DFT results

We ran DFT-PBEsol on TiV₃Co₂Pd₂Si₄ (space group Pm, No. 6) and found that its ρ is 6.939 g/cm^3, its mean nearest-neighbour distance is 2.346 angstrom, its a-axis lattice constant is 6.056 angstrom, its lattice parameter b is 3.619 angstrom, its c is 7.030 angstrom and its ∠(a, c) of the conventional cell is 90.25 deg.
When Al₅InP₂As₃Sb (space group P1, No. 1) is calculated with DFT-r2SCAN, the ρ is 3.815 g/cm^3, the mean nearest-neighbour distance is 2.444 angstrom, the a-axis lattice constant is 6.686 angstrom, the lattice parameter b is 7.028 angstrom, the c is 7.037 angstrom and the mean bond length at the Al site for 4-fold coordination is 2.472 angstrom.
When ZnCd₃O₄ (space group Pm-3m, No. 221) is calculated with DFT-PBE, the ρ is 7.548 g/cm^3, the mean nearest-neighbour distance is 2.341 angstrom, the a-axis lattice constant is 4.682 angstrom, the mean bond length at the Cd site for 6-fold coordination is 2.341 angstrom and the mean bond length at the Zn site for 6-fold coordination is 2.341 angstrom.
When Ca4Ti2SiGeO12 (space group I4/mmm) is calculated with DFT-PBEsol, the ρ is 4.297 g/cm^3, the mean nearest-neighbour distance is 1.986 angstrom, the a-axis lattice constant is 5.341 angstrom, the c is 14.87 angstrom, the mean bond length at the Si site for 6-fold coordination is 1.804 angstrom and the mean bond length at the Ge site for 6-fold coordination is 1.898 angstrom.
When Ba₂SrCaTi₄O₁₂ (space group I4/mmm, No. 139) is calculated with DFT-PBEsol, the ρ is 5.379 g/cm^3, the mean nearest-neighbour distance is 2.122 angstrom, the a-axis lattice constant is 7.868 angstrom, the c is 7.837 angstrom, the mean bond length at the Sr site for 12-fold coordination is 2.764 angstrom and the mean bond length at the Ca site for 12-fold coordination is 2.753 angstrom.
We ran PBE+D3(BJ) on Si₂Se₃S (space group P1, No. 1) and found that its ρ is 3.412 g/cm^3, its mean nearest-neighbour distance is 2.222 angstrom, its a-axis lattice constant is 5.708 angstrom, its lattice parameter b is 5.752 angstrom, its c is 6.283 angstrom and its mean bond length at the Se site for 2-fold coordination is 2.291 angstrom.
When Sn₃Ge₄Si₂C (space group Cm, No. 8) is calculated with DFT-PBE, the ρ is 5.037 g/cm^3, the mean nearest-neighbour distance is 2.367 angstrom, the a-axis lattice constant is 13.28 angstrom, the lattice parameter b is 4.061 angstrom, the c is 9.971 angstrom and the ∠(a, c) of the conventional cell is 118.7 deg.
When In₃Ga₃Al₄Sb₁₀ (space group Pm, No. 6) is calculated with DFT-PBEsol, the ρ is 5.101 g/cm^3, the mean nearest-neighbour distance is 2.680 angstrom, the a-axis lattice constant is 7.655 angstrom, the lattice parameter b is 4.438 angstrom, the c is 18.19 angstrom and the ∠(a, c) of the conventional cell is 98.08 deg.
When Na₃LiH₄ (space group Pm-3m, No. 221) is calculated with DFT-PBEsol, the ρ is 1.332 g/cm^3, the mean nearest-neighbour distance is 2.318 angstrom, the a-axis lattice constant is 4.637 angstrom, the mean bond length at the Li site for 6-fold coordination is 2.318 angstrom and the mean bond length at the Na site for 6-fold coordination is 2.318 angstrom.
We ran DFT-PBEsol on KAgCu₆O₄ (space group R-3m, No. 166) and found that its ρ is 5.440 g/cm^3, its mean nearest-neighbour distance is 1.906 angstrom, its a-axis lattice constant is 5.989 angstrom, its c is 17.46 angstrom and its mean bond length at the Ag site for 2-fold coordination is 2.288 angstrom.
When Mg₅ZnO₆ (space group P31m, No. 157) is calculated with DFT-PBE, the ρ is 3.212 g/cm^3, the mean nearest-neighbour distance is 1.988 angstrom, the a-axis lattice constant is 5.718 angstrom, the c is 5.165 angstrom, the mean bond length at the Zn site for 4-fold coordination is 2.016 angstrom and the mean bond length at the Mg site for 4-fold coordination is 1.991 angstrom.
When Ge₃Sn₂SiN₈ (space group Pm, No. 6) is calculated with DFT-PBEsol, the ρ is 5.296 g/cm^3, the mean nearest-neighbour distance is 1.835 angstrom, the a-axis lattice constant is 8.171 angstrom, the lattice parameter b is 3.154 angstrom, the c is 8.252 angstrom and the ∠(a, c) of the conventional cell is 118.6 deg.
We ran DFT (LDA) on Li₂N₂S₃O₃ (space group C2, No. 5) and found that its ρ is 2.459 g/cm^3, its mean nearest-neighbour distance is 1.530 angstrom, its a-axis lattice constant is 9.205 angstrom, its lattice parameter b is 5.114 angstrom, its c is 6.201 angstrom and its ∠(a, c) of the conventional cell is 120.6 deg.
We ran PBE+D3(BJ) on Sb₄Se₃Te₂S (space group Cm, No. 8) and found that its ρ is 6.086 g/cm^3, its mean nearest-neighbour distance is 2.813 angstrom, its a-axis lattice constant is 19.36 angstrom, its lattice parameter b is 4.085 angstrom, its c is 7.040 angstrom and its ∠(a, c) of the conventional cell is 97.70 deg.
We ran PBE+D3(BJ) on Ga₄Te₂SeS (space group P3m1, No. 156) and found that its ρ is 5.066 g/cm^3, its mean nearest-neighbour distance is 2.494 angstrom, its mean bond length at the Se site for 3-fold coordination is 2.512 angstrom and its mean bond length at the S site for 3-fold coordination is 2.436 angstrom.
We ran DFT-PBEsol on RuPd₃ (space group Pm-3m, No. 221) and found that its ρ is 12.23 g/cm^3, its mean nearest-neighbour distance is 2.723 angstrom, its a-axis lattice constant is 3.850 angstrom, its mean bond length at the Pd site for 12-fold coordination is 2.723 angstrom and its mean bond length at the Ru site for 12-fold coordination is 2.723 angstrom.